Within r2SCAN, a Ga atom (bonded to 4 O; 3.80 Å from the defect) at an O vacancy (charge 0; the missing O was bonded to 3 In and 1 Zn; nearest metals In at 1.7 Å, In at 2.1 Å, Zn at 2.3 Å, In at 2.4 Å and Zn at 3.3 Å) in amorphous phase of In-Ga-Zn-O with 4:1:1 cation stoichiometry (remark: such values missed their lab check; a learned potential made the glass; it may ionize in a larger cell) is found to have a quadrupole coupling C_Q of ⁷¹Ga of -24.6 MHz and a field-gradient asymmetry η of 0.74. A Ga atom (neighbours O at 1.87, 1.89, 1.93 and 1.94 Å; H at 1.81 Å; nearest metal In at 3.02 Å; 1.81 Å from the defect) at interstitial H (charge -1; as H on metal; nearest metals Ga at 1.8 Å, In at 1.8 Å, Zn at 2.5 Å, In at 2.8 Å and Ga at 2.8 Å) in amorphous phase of In-Ga-Zn-O with 4:2:3 cation stoichiometry was studied in HSE06 on r²SCAN geometries (remark: such values missed their lab check; a learned potential made the glass; usually not the lowest form at this charge), where its quadrupole coupling C_Q of ⁷¹Ga equals -12.7 MHz and its field-gradient asymmetry η equals 0.34. A Ga atom (bonded to 4 O; 2.55 Å from the defect) at interstitial H (charge -1; as H on metal; nearest metals In at 1.8 Å, Ga at 1.9 Å, Ga at 2.5 Å, Ga at 2.8 Å and In at 3.8 Å) in amorphous InGaZnO4 quenched at 3 K/ps was studied in r2SCAN (remark: such values missed their lab check; a learned potential made the glass; usually not the lowest form at this charge; includes a lasting rearrangement of the glass), where its quadrupole coupling C_Q of ⁷¹Ga equals 27.2 MHz and its field-gradient asymmetry η equals 0.29. Within LAK on r²SCAN geometries, a Ga atom (bonded to 4 O at 1.82 to 1.93 Å) in amorphous InGaO_x (In/Ga = 3/1) (defect-free, quenched sample 3) (remark: such values missed their lab check; a learned potential made the glass; the sign means little, as η is near 1) is found to have a quadrupole coupling C_Q of ⁷¹Ga of 17.1 MHz. Within HSE06 on r²SCAN geometries, a Ga atom (bonded to 4 O; 3.98 Å from the defect) at an O vacancy holding one H (charge +1; as H on metal; the missing O was bonded to 1 In and 2 Ga; nearest metals Ga at 1.7 Å, In at 2.2 Å, Ga at 2.8 Å, In at 3.4 Å and Ga at 3.6 Å) in amorphous InGaO_x (In/Ga = 1/1) (remark: such values missed their lab check; a learned potential made the glass; includes a lasting rearrangement of the glass; the sign means little, as η is near 1) is found to have a quadrupole coupling C_Q of ⁷¹Ga of -10.6 MHz. A Ga atom (bonded to 4 O at 1.84 to 1.86 Å) in amorphous phase of In-Ga-Zn-O with 1:3:2 cation stoichiometry (defect-free, quenched sample 5) was studied in HSE06 on r²SCAN geometries (remark: such values missed their lab check; a learned potential made the glass), where its quadrupole coupling C_Q of ⁷¹Ga equals -11.0 MHz. Within LAK on r²SCAN geometries, a Ga atom (bonded to 5 O; 3.79 Å from the defect) at interstitial H (charge -1; as H on metal; nearest metals Ga at 1.5 Å, Ga at 2.3 Å, Ga at 3.0 Å, Ga at 3.4 Å and Ga at 3.5 Å) in Ga2O3 (amorphous) (remark: such values missed their lab check; a learned potential made the glass; usually not the lowest form at this charge; includes a lasting rearrangement of the glass; the sign means little, as η is near 1) is found to have a quadrupole coupling C_Q of ⁷¹Ga of 15.5 MHz. Within HSE06 on r²SCAN geometries, a Ga atom (bonded to 5 O at 1.83 to 1.99 Å) in amorphous phase of In-Ga-Zn-O with 1:2:1 cation stoichiometry (defect-free, quenched sample 1) (remark: such values missed their lab check; a learned potential made the glass) is found to have a quadrupole coupling C_Q of ⁷¹Ga of 8.3 MHz. A Ga atom (neighbours O at 1.84, 1.85 and 1.91 Å; H at 1.62 Å; nearest metal Zn at 2.69 Å; 1.62 Å from the defect) at an O vacancy holding one H (charge +1; as H on metal; the missing O was bonded to 2 Ga and 1 Zn; nearest metals Ga at 1.8 Å, Zn at 1.9 Å, Ga at 2.6 Å, Ga at 2.7 Å and Ga at 3.7 Å) in amorphous phase of In-Ga-Zn-O with 2:1:1 cation stoichiometry was studied in LAK on r²SCAN geometries (remark: such values missed their lab check; a learned potential made the glass), where its quadrupole coupling C_Q of ⁷¹Ga equals 21.0 MHz and its field-gradient asymmetry η equals 0.80. Within r²SCAN with semicore states, a Ga atom (bonded to 4 O at 1.82 to 1.88 Å) in amorphous phase of In-Ga-Zn-O with 1:1:2 cation stoichiometry (defect-free, quenched sample 6) (remark: such values missed their lab check; a learned potential made the glass) is found to have a quadrupole coupling C_Q of ⁷¹Ga of -14.8 MHz. Within HSE06 on r²SCAN geometries, a Ga atom (bonded to 4 O; 3.01 Å from the defect) at an O vacancy holding one H (charge -1; as H on metal; the missing O was bonded to 2 Ga and 2 Zn; nearest metals Ga at 1.4 Å, Ga at 1.7 Å, Ga at 2.1 Å, Ga at 3.0 Å and Ga at 3.6 Å) in amorphous GaZnO_x (Ga/Zn = 5/1) (remark: such values missed their lab check; a learned potential made the glass; metals trap two of the electrons, and in HSE06 such forms are almost never as stable as charge +1) is found to have a quadrupole coupling C_Q of ⁷¹Ga of -12.2 MHz. A Ga atom (bonded to 4 O at 1.82 to 1.90 Å) in amorphous Ga-Zn oxide (Ga:Zn = 2:1) (defect-free, quenched sample 2) was studied in HSE06 on r²SCAN geometries (remark: such values missed their lab check; a learned potential made the glass), where its quadrupole coupling C_Q of ⁷¹Ga equals -12.6 MHz. A Ga atom (bonded to 4 O at 1.83 to 1.89 Å) in amorphous phase of In-Ga-Zn-O with 3:1:2 cation stoichiometry (defect-free, quenched sample 1) was studied in r2SCAN (remark: such values missed their lab check; a learned potential made the glass), where its quadrupole coupling C_Q of ⁷¹Ga equals -15.3 MHz and its field-gradient asymmetry η equals 0.54. A Ga atom (bonded to 4 O; to 5 O without the defect; 2.27 Å from the defect) at an O vacancy (charge +2; the missing O was bonded to 2 In, 1 Ga and 1 Zn; nearest metals In at 2.0 Å, Zn at 2.2 Å, Ga at 2.3 Å, In at 2.7 Å and Zn at 3.3 Å) in amorphous phase of In-Ga-Zn-O with 1:3:6 cation stoichiometry was studied in r2SCAN (remark: such values missed their lab check; a learned potential made the glass; includes a lasting rearrangement of the glass), where its quadrupole coupling C_Q of ⁷¹Ga equals 24.0 MHz and its field-gradient asymmetry η equals 0.56. A Ga atom (bonded to 4 O at 1.83 to 1.90 Å) (the higher in coupling of 2 such) in amorphous Ga-Zn oxide (Ga:Zn = 1:5) (defect-free, quenched sample 2) was studied in HSE06 on r²SCAN geometries (remark: such values missed their lab check; a learned potential made the glass), where its quadrupole coupling C_Q of ⁷¹Ga equals 11.0 MHz. Within HSE06 on r²SCAN geometries, a Ga atom (bonded to 4 O; 3.71 Å from the defect) at an O vacancy holding one H (charge +1; as H on metal; the missing O was bonded to 2 In, 1 Ga and 1 Zn; nearest metals Zn at 1.9 Å, In at 2.2 Å, Ga at 2.4 Å, In at 2.6 Å and Zn at 3.1 Å) in amorphous phase of In-Ga-Zn-O with 2:1:2 cation stoichiometry (remark: such values missed their lab check; a learned potential made the glass) is found to have a quadrupole coupling C_Q of ⁷¹Ga of 10.3 MHz.